Computed values

We ran r2SCAN+rVV10 on the CdGa4Sb4S(11-20) surface (R3m) (outermost layer CdGa4Sb4S, subsurface CdGa4Sb4S) and found that its outer atoms move out from slab middle (Ga) is -0.47 Å, its outer atoms move out from slab middle (Sb) is 0.32 Å, its outer atoms move out from slab middle (S) is -0.17 Å and its outer atoms move out from slab middle (Cd) is -0.67 Å.
When Mo_Ti in anatase TiO2 (I41/amd) is calculated with DFT-HSE06 (remark: further charges may be stable), the transition level above valence band (+2/+1) is 2.79 eV and the transition level below conduction band (+2/+1) is 0.88 eV.